Calculated properties

compound	case	method	remark	ΔE_mix vs. isostructural 2D ZrTiSe₄ and 2D ZrTiTe₄ [meV atom⁻¹]
ZrTiTe₂Se₂	two-dimensional (2D) nanosheet	LDA	doubtful: it includes the strain energy of another functional's geometry	6.027